Task: estimate the DFT (r2SCAN) result for BaAu2 in I4_1/amd.
Answer: states at the Fermi level 0.38 per eV per atom

Task: estimate the DFT (r2SCAN) result for Sr2Pd3Ga2 in C2/m.
Answer: states at the Fermi level 0.45 per eV per atom

Task: estimate the DFT (r2SCAN) result for Ba6Pd3O in Cmc2_1.
Answer: states at the Fermi level 0.67 per eV per atom

Q: What does DFT (r2SCAN) give for Ca2MgRh2Sn3 in Cm?
A: The states at the Fermi level is 0.42 per eV per atom.

Q: What does DFT (r2SCAN) give for BaMgIn2Ga2 in P-3m1?
A: The states at the Fermi level is 0.50 per eV per atom.

Task: estimate the DFT (r2SCAN) result for PtSc6Se3S2 in C2/m.
Answer: states at the Fermi level 0.52 per eV per atom

Task: estimate the DFT (r2SCAN) result for TiAg3 in P4/nmm.
Answer: states at the Fermi level 0.32 per eV per atom

Task: estimate the DFT (r2SCAN) result for La2Ir4PdGe3 in P-4m2.
Answer: states at the Fermi level 0.42 per eV per atom

Q: What does DFT (r2SCAN) give for Ti4InSb in C2/m?
A: The states at the Fermi level is 0.82 per eV per atom.

Task: estimate the DFT (r2SCAN) result for V3Fe4Zn in R-3m.
Answer: states at the Fermi level 0.79 per eV per atom

Task: estimate the DFT (r2SCAN) result for Li3La2AlSn4 in P-4m2.
Answer: states at the Fermi level 0.091 per eV per atom

Task: estimate the r2SCAN+rVV10 result for CaSb3 in P-1.
Answer: states at the Fermi level 0.046 per eV per atom

Task: estimate the DFT (r2SCAN) result for RbOs2O6 β-pyrochlore.
Answer: states at the Fermi level 0.25 per eV per atom

Task: estimate the r2SCAN+rVV10 result for La2Y4Sb3N2 in I4/mmm.
Answer: states at the Fermi level 0.52 per eV per atom

Task: estimate the DFT (r2SCAN) result for HfGa2Al in I4/mmm.
Answer: states at the Fermi level 0.26 per eV per atom

Task: estimate the DFT (r2SCAN) result for Y3Ag2Ga3 in Cmcm.
Answer: states at the Fermi level 0.52 per eV per atom

Q: What does DFT (r2SCAN) give for TaRh3 in R-3m?
A: The states at the Fermi level is 0.50 per eV per atom.

Q: What does DFT (r2SCAN) give for Y2MgRu5Si2 in P4/mbm?
A: The states at the Fermi level is 0.82 per eV per atom.

Task: estimate the DFT (r2SCAN) result for Sc6GaS5 in C2/m.
Answer: states at the Fermi level 0.40 per eV per atom

Task: estimate the DFT (r2SCAN) result for Pr2Ni7 in R-3m.
Answer: states at the Fermi level 0.75 per eV per atom

Q: What does r2SCAN+rVV10 give for CuTe2 in Pnnm?
A: The states at the Fermi level is 0.50 per eV per atom.

Task: estimate the DFT (r2SCAN) result for YMgInGa in Pmmm.
Answer: states at the Fermi level 0.29 per eV per atom

Task: estimate the r2SCAN+rVV10 result for Ba4Sb2N in I4/mmm.
Answer: states at the Fermi level 0.45 per eV per atom

Task: estimate the DFT (r2SCAN) result for Ti5Ru4Rh in P4/mmm.
Answer: states at the Fermi level 0.39 per eV per atom

Task: estimate the DFT (r2SCAN) result for MnTi5N6 in C2/m.
Answer: states at the Fermi level 0.39 per eV per atom

Task: estimate the DFT (r2SCAN) result for Sr4CuGa3 in Pmm2.
Answer: states at the Fermi level 0.75 per eV per atom

Q: What does DFT (r2SCAN) give for Hf5MnFe4 in P4/mmm?
A: The states at the Fermi level is 0.55 per eV per atom.

Q: What does DFT (r2SCAN) give for NiAuS2 in R-3m?
A: The states at the Fermi level is 0.38 per eV per atom.

Q: What does DFT (r2SCAN) give for Mg5RhCu in Cmcm?
A: The states at the Fermi level is 0.34 per eV per atom.

Q: What does DFT (r2SCAN) give for Pd2Pt3Al3 in Immm?
A: The states at the Fermi level is 0.33 per eV per atom.

Task: estimate the r2SCAN+rVV10 result for Au2AlTe3 in Cc.
Answer: states at the Fermi level 0.42 per eV per atom

Q: What does DFT (r2SCAN) give for LaZr2Pt2 in I4/mmm?
A: The states at the Fermi level is 0.69 per eV per atom.